DFT results

HSE06 on r²SCAN geometries gives glide on (110) with slip vector 1/2[1-10] in ZnTe (F-43m, #216) (remark: not checked against measurements) a γ_usf, relaxed parallel as well as perpendicular to the slip plane of 556 mJ/m².

RPBE on r²SCAN geometries gives slip by 1/2[1-11] on (110) in RuAl (Pm-3m) (under 2% compressive biaxial strain in the plane) (remark: not checked against measurements) a γ_usf with in-plane atomic positions held fixed and relaxation along the plane normal of 1020 mJ/m² and a γ-surface energy at the full slip vector, atoms relaxed only perpendicular to the slip plane of 567 mJ/m².

r2SCAN predicts that glide on (111) with slip vector 1/6[11-2] in AlSb (F-43m, #216) (glide set, 2% biaxial tensile strain in the slip plane) (remark: not checked against measurements) has a γ_usf with in-plane atomic positions held fixed and relaxation along the plane normal of 1045 mJ/m², a position of the unstable stacking fault as a fraction of the slip vector (normal relaxation only) of 0.5, an ideal shear strength (atoms relaxed only normal to the slip plane) of 13.38 GPa and a γ-surface energy at the full slip vector, atoms relaxed only perpendicular to the slip plane of 39.9 mJ/m².

HSE06 on r²SCAN geometries gives slip by 1/3[-12-10] on (10-10) in GaP (P63mc) (between atomic planes 1.11 Å apart, between its closer planes) (remark: not checked against measurements) a γ_usf with in-plane atomic positions held fixed and relaxation along the plane normal of 2061 mJ/m².

r2SCAN predicts that glide on (111) with slip vector 1/6[11-2] in Cu3Pd (Pm-3m, #221) (interplanar spacing 2.12 Å at the slip plane) (remark: not checked against measurements) has a γ_usf with in-plane atomic positions held fixed and relaxation along the plane normal of 185 mJ/m², a position of the unstable stacking fault as a fraction of the slip vector (normal relaxation only) of 0.57, an ideal shear strength (atoms relaxed only normal to the slip plane) of 3.44 GPa and a γ-surface energy at the full slip vector, atoms relaxed only perpendicular to the slip plane of 127 mJ/m².

RPBE on r²SCAN geometries gives glide by [100] on the (001) slip plane of NiSi2 (Fm-3m, #225) (interplanar spacing 1.35 Å at the slip plane) (remark: not checked against measurements) a γ_usf with in-plane atomic positions held fixed and relaxation along the plane normal of 1443 mJ/m².

LDA on r²SCAN geometries predicts that slip by 1/2[1-10] on (111) in Si (Fd-3m) (in the shuffle set, under 3% tensile strain along the plane's normal, counting the work against that constant stress) (remark: not checked against measurements) has a γ_usf, relaxed parallel as well as perpendicular to the slip plane of 1493 mJ/m².

LDA on r²SCAN geometries predicts that slip by 1/2[1-11] on (110) in CoAl (Pm-3m) (under 2% tensile biaxial strain in the plane) (remark: not checked against measurements; the energy rises all the way to the end) has a γ_usf, relaxed parallel as well as perpendicular to the slip plane of 1459 mJ/m².

HSE06 on r²SCAN geometries gives slip by 1/2[1-10] on (111) in InAs (F-43m) (in the shuffle set, with 10×10²⁰ free holes per cm³) (remark: not checked against measurements; the cell has little or no gap) a γ_usf, relaxed parallel as well as perpendicular to the slip plane of 786 mJ/m².

PBEsol on r²SCAN geometries gives slip by [100] on (010) in MoSi2 (I4/mmm) (between atomic planes 1.60 Å apart) (remark: not checked against measurements) a γ_usf with in-plane atomic positions held fixed and relaxation along the plane normal of 2425 mJ/m².

LDA on r²SCAN geometries gives glide by [010] on the (101) slip plane of NiGe (Pnma, #62) (cut between planes with d = 1.47 Å, axes chosen so that c > a > b) (remark: not checked against measurements) a γ_usf with in-plane atomic positions held fixed and relaxation along the plane normal of 1365 mJ/m².

PBEsol on r²SCAN geometries predicts that glide on (110) with slip vector 1/2[1-11] in Mo (Im-3m, #229) (in-plane biaxial strain of −2% (negative = compressive)) (remark: not checked against measurements) has a γ_usf with in-plane atomic positions held fixed and relaxation along the plane normal of 1412 mJ/m².